crystal & case & functional & remark & net magnetic moment [μ_B] \\
\hline
single Cl atom interacting with a perfect free-standing graphene monolayer & at the landing position & RPBE-D3(0) on r2SCAN+rVV10 geometries & the spin state depends on the k-mesh & 0.67 \\